niobium pentoxide (P-1), Co(Nb) defect, 1 out of 8
functional: SOGGA
net spin magnetic moment per cell: 4 μB
largest single-site spin moment (m_max): 2.128 μB

SrC2 (C2/m)
functional: HSE06+BSE
Eb^exc of the direct-exciton ground state: 0.877 eV
refractive index at 589 nm including excitonic effects: 1.950